When Au₄O(SO₄) [P4̄] is calculated with r²SCAN, the average volume per atom is 20.0 Å3/atom. We ran r²SCAN+rVV10 on K₂BaSbH [P4/mmm] and found that its average volume per atom is 30.6 Å3/atom. We ran HSE on CuGe₂P₃ [Imm2] and found that its average volume per atom is 19.2 Å3/atom. When CaMgC3P [R-3m] is calculated with r²SCAN+rVV10, the average volume per atom is 14.9 Å3/atom. We ran r²SCAN+rVV10 on ZnIBr [P3m1] and found that its average volume per atom is 31.5 Å3/atom. We ran r²SCAN+rVV10 on TlZnMoO₄(OH) [P3₁] and found that its average volume per atom is 15.6 Å3/atom. When NaBa₂PbH (sodium barium lead hydride) [P4/mmm] is calculated with r²SCAN, the average volume per atom is 31.2 Å3/atom. We ran r²SCAN+rVV10 on Lu₂O₂(SO₄) (lutetium oxysulphate) [I4̄2m] and found that its average volume per atom is 11.9 Å3/atom.